First-principles data

DFT (PBEsol) predicts that aluminum at the Σ7 (21$\bar{3}$0)[0001] symmetric tilt grain boundary in hcp ruthenium (one impurity atom per 0.61 nm²) (remark: the same calculation in r2SCAN missed its lab check) has an energy change on moving the solute from a substitutional site in bulk Ru to the most stable segregation site of -0.84 eV.